Calculated properties

According to r2SCAN meta-GGA, the TaW₄GeB₂(110) surface in I4/mcm has an E_surf of 2.81 J/m2.
At the r2SCAN meta-GGA level, Ti4N5 in I4/m shows a shear elastic modulus of 167 GPa and a modulus of elasticity of 406 GPa.
At the r2SCAN meta-GGA level, the ZrIrBe(202̄1) surface in P6̄2m shows an E_surf of 2.37 J/m2.
According to HSE06 hybrid DFT, Na₈GaAl₄HSi₆BO₂₆F in P1 has a theoretical Eg of 5.02 eV.
According to r2SCAN+rVV10, Nb₄KrF₂₂ in P1̄ has a shear elastic modulus of 8 GPa and a modulus of elasticity of 19 GPa.
According to r2SCAN meta-GGA, NbV₂₆N₂₇ in P6̄m2 has an enthalpy of formation of -1.35 eV atom⁻¹.
According to r2SCAN meta-GGA, perovskite LaErO₃ has a self-trapping energy EST of a hole of 0.46 eV and a hole polaron level above the VBM of 1.42 eV.
According to r2SCAN meta-GGA, MgRh₅In₄ in C2/m has a ρ of 10.28 g/cm3, an E_compound − E_competing phases of -4 meV per atom, a cohesive energy of 4.42 eV atom⁻¹ and a D(EF) of 0.18 per eV per atom.
At the r2SCAN+rVV10 level, CsLiZnGeP₄ in I4̄ shows a ρ of 3.45 g/cm3 and a cohesive energy of 3.23 eV atom⁻¹.
At the r2SCAN meta-GGA level, the CoNi₇Si₈(1̄11) surface in P1̄ (without spin polarization) shows an E_surf of 1.89 J/m2.
At the HSE06+D3 level, Cs₃Li₂CuTe₃ in Pmmn shows a theoretical direct band gap of 2.31 eV, a theoretical band gap including spin-orbit coupling of 1.99 eV, a ρ of 5.13 g/cm3 and an E_compound − E_competing phases of 19 meV per atom.
At the r2SCAN+rVV10 level, the Ca₉Bi₂Te₆(121̄) surface in P2₁/c (remark: perhaps lowered by a distortion) shows an E_surf of 0.65 J/m2.
According to r2SCAN meta-GGA, Ir₃O₇ in P4₂/mnm has a shear elastic modulus of 83 GPa and a modulus of elasticity of 222 GPa.
At the r2SCAN meta-GGA level, NiGe in Pm3̄m shows an enthalpy of formation of 0.04 eV atom⁻¹.
According to r2SCAN+rVV10, TaS in R3̄m has a bulk modulus of 64 GPa.
At the r2SCAN+rVV10 level, ZnInAsTe in Pmn2₁ shows a ρ of 5.65 g/cm3, an E_compound − E_competing phases of 8 meV per atom and a cohesive energy of 2.91 eV atom⁻¹.